r2SCAN+rVV10 gives Y5Sb4S (I4/m) a reflectivity at 450 nm of 37 %, a reflectivity at 550 nm of 37 %, a reflectivity at 633 nm of 36 % and a reflectivity at 650 nm of 36 %.
r2SCAN gives TiAgAl (Imma) a reflectivity at 450 nm of 44 %, a reflectivity at 550 nm of 51 %, a reflectivity at 633 nm of 56 % and a reflectivity at 650 nm of 57 %.